DFT results

ordered AlSb0.125As0.875 (F-43m), antimony-site phosphorus (P(Sb)), chemically ordered alloy | DD-RSH-CAM | shortest P–Al separation, defect charge 0: 2.38 Å | off-center distance of the P dopant, charge state 0: 0.00 Å